crystal; space group; system; functional; remark; isotropic ¹⁷⁷Hf hyperfine coupling a [MHz]; axial ¹⁷⁷Hf hyperfine coupling b (A∥ = a + 2b) [MHz]
monoclinic hafnia; P21/c, No. 14; Si_Hf-Si_Hf pair, charge -1, spin 1/2, about C1 symmetry, nucleus: Hf with 7 O at 2.04 to 2.23 Å, 3.46 Å from the atom with the most spin; HSE06; "this charge is never the stable one; the isotropic part lacks core polarization"; 11.6; 0.85
zircon-type hafnium silicate; -; P_Si-Ti_Hf pair, charge -3, spin 1, about C1 symmetry, nucleus: Hf with 8 O at 2.11 to 2.35 Å, 3.55 Å from the atom with the most spin; r2SCAN on HSE06 geometries; "hardly checked against measurements for such a metal; the isotropic part lacks core polarization"; 4.67; -0.14